Calculated properties

PtIr₂Rh₉ (P4/mmm) | r2SCAN meta-GGA | Fermi-level DOS including spin-orbit effects 1.18 per eV per atom | binding energy per atom relative to free atoms (SOC included) 5.46 eV atom⁻¹